Calculated properties

Compound  Space group  Method  B_0 [GPa]
ScPd2In2  P-3m1  DFT-r2SCAN  107